DFT results

formula, space group, theory, remark, "energy of mixing ΔE_mix (reference states: CaCuTeF and CaAgTeF, both in space group P4/nmm) [meV/atom]"
Ca2CuAgTe2F2, P-4m2, SOGGA11-X, doubtful: it includes the strain energy of another functional's geometry, 18.50
AgCa₄Cu₃F₄Te₄, "I4̄2m, No. 121", r2SCAN meta-GGA, -, 12.93
Ag₃Ca₄CuF₄Te₄, "I4̄2m, No. 121", LAK, doubtful: it includes the strain energy of another functional's geometry, 13.84